HSE run on RbSr2BiO5 in Immm finished: calculated band gap = 2.78 eV